First-principles data

Within DFT-r2SCAN, RuBe (Cmcm) is found to have a magnetic moment per atom of 0.00 μ_B/atom.